1. SiC (P63mc), substitutional Cl on the C site at the Si core of the basal 90° Shockley partial dislocation, 4H polytype, Burgers vector 1/3⟨1-100⟩, line along ⟨11-20⟩, glide plane (0001), core structure: glide set, with the double-period reconstruction, one defect per 12.3 Å of line: DFT-r2SCAN nearest-neighbor distance of Cl in bulk, q = +3 2.28 Å, Löwdin atomic charge on Cl in the bulk (q = +3) 0.12 e
2. ZnS (F-43m), Cl replacing S at a full screw dislocation, Burgers vector 1/2⟨110⟩, line along ⟨110⟩, core structure: shuffle set, in the middle of a six-membered ring, one defect per 15.2 Å of line: DFT-r2SCAN distance between Cl and its closest neighboring atom at the core, charge +1 2.42 Å, net atomic charge of Cl at the dislocation core from Löwdin population analysis, charge state +1 -0.62 e, distance of the lowest-energy site from the dislocation core centre, charge state +1 3.3 Å, percentage excess in Voronoi volume, in the pristine core, at its preferred site in charge state +1 -2.6 %